DFT results

anisotropic Eliashberg theory in PBEsol, with spin-orbit coupling gives NiAs-type ScTe (space group P63/mmc) an anisotropic Eliashberg Tc with SOC of 0.1 K.